| crystal | case | method | result |
|---|---|---|---|
| eta2-AlCu | neutral copper monovacancy (VCu) (site 2 of 3), 30-atom cell | PBEsol+D3(BJ) | density of states within about 0.4 eV of the Fermi level 0.212 states/eV per atom |
| Nb$_2$Co$_7$ | (001) film, about 12 Å thick | PBEsol+DMFT | largest lasting moment of a d shell in the paramagnet 0.736 μB; largest instantaneous moment of a d shell 1.777 μB; mass enhancement of the quasiparticles 1.810 |